Calculated properties

Ti on Si's site near the interface of SiO2 on the polar faces of 4H-SiC, 1.3 Å into the amorphous SiO2 from interface 2, the C face, (000-1), of 4H-SiC against SiO2, at a site bonded to 1 C + 3 O
functional: HSE06
remark: one site in one model
integrated spin density in charge state -1: 1 μB
Ti–O bond length, the shortest bond of the Ti atom, in charge state -1: 1.818 Å
IAO charge on the titanium atom (q = -1): 1.28 e
largest atomic Hirshfeld spin population, on Ti, charge state -1: 0.75 μB